DFT results

Heusler VMn$_2$Al (110) in Fm$\bar{3}$m, No. 225, t$_{film}$ = 6.1 Å / DFT-PBE (remark: doubtful) / net spin moment: 0.8 μB/atom
tetragonal ordered Mg$_{0.5}$Cd$_{0.5}$O in P4/mmm, No. 123 / DFT (r2SCAN) / Debye temperature derived from elastic moduli: 519.7 K
stannic selenide (SnSe$_2$), V$_{\mathrm{Se}}^{0}$ in a sheet, supercell of 36 atoms, under tin-rich conditions / SevenNet-l3i5 (machine-learned potential) / formation energy E$_f$: -0.4 eV
tetragonal SrCdGeTe$_4$ (100) in P$\bar{4}$2m, No. 111, t$_{film}$ = 21.0 Å / DFT-PBE / calculated smallest direct gap: 0.265 eV
monoclinic BiSbS$_3$ in Cm, No. 8, ultrathin sheet, layer count 2 / r2SCAN+D3(BJ) / cleavage energy: 0.3 J m-2
tetragonal Ca$_3$Cu$_2$O$_4$Cl$_2$ (101) in I4/mmm, No. 139, t$_{film}$ = 7.6 Å / DFT-PBE / work function Φ: 5.4 eV
PdSi in P4/nmm, (001) surface, 15.1 Å film / PW91 (remark: doubtful) / electronic DOS in a window of about ±0.2 eV centered on the Fermi energy: 0.220 states/eV per atom
orthorhombic BaAg$_2$SnS$_4$ (001) in I222, No. 23, t$_{film}$ = 8.3 Å / DFT-PBE / mean nearest-neighbor separation: 2.535 angstrom / extent of the slab's atomic coordinates along the surface normal: 7.032 angstrom / minimum interatomic distance: 2.386 angstrom
rhombohedral nickel monoselenide (NiSe) in R3m, No. 160, (11$\bar{2}$0)-oriented surface, t$_{film}$ = 9.8 Å / DFT-PBEsol / work function Φ: 5.0 eV
trigonal NbWS$_2$Se$_2$ in P3m1, No. 156 / PBE+D3(BJ) / lattice parameter along the a axis: 3.288 angstrom / cell length c: 12.32 angstrom
monoclinic Sn$_2$BiSb$_3$Te$_8$ in Pm, No. 6, ultrathin sheet, 1-layer slab / DFT (LDA) / cleavage energy: 0.3 J m-2
tetragonal FeCo$_3$PtNi$_3$ in P$\bar{4}$m2, No. 115, Al$_{\mathrm{Co}}$ (next to 4 Co, 4 Ni and 4 Pt), 1 out of 12 / DFT (LDA) (remark: doubtful: it includes the strain energy of another functional's geometry) / substitution energy E$_{sub}$: -1.7 eV